Calculated properties

compound; symmetry; system; method; result
Be5Fe; F-43m; spins alternating (001) planes; PBEsol+SOC; net magnetization 0.00 Bohr magnetons per atom
tetragonal EuNiSn3; I4mm; -0.8% biaxial strain in the (001) plane; PBEsol; "a 4.633 Å; lattice constant c 10.70 Å; crystallographic density Dx 8.195 g/cm^3; mean NN distance 2.640 Å; smallest first-neighbour distance of tin 2.429 Å; distance from tin to the furthest atom in its first coordination sphere 2.503 Å"
monoclinic Zr4AsSe5; C2/m; -; HSE12; average volume per atom 23.4 Å3/atom
Ag4Mg5Ga; P4/mmm; -; PBEsol; heat of formation -0.22 eV/atom